DFT results

When a Zn atom (bonded to 5 O at 1.89 to 2.33 Å) in amorphous InGaZnO4 (cooled at 3 K/ps) (defect-free, quenched sample 5) is calculated with r²SCAN with semicore states (remark: such values missed their lab check; a learned potential made the glass), the ⁶⁷Zn quadrupole coupling C_Q (eQV_zz/h) is -31.8 MHz.